Calculated properties

2H-WTe₂, two-dimensional structure, 4 layers by rev-vdW-DF2 → mean distance to the nearest neighbour 2.736 Å